* MnFePd3Ni3 [P-4m2, tetragonal]: PET-OMat-S (machine-learned potential) ΔH_f -0.12 eV per atom
* CdCoTe2 [Cm, monoclinic]: GGA-PBEsol volume per atom 27.8 A^3/atom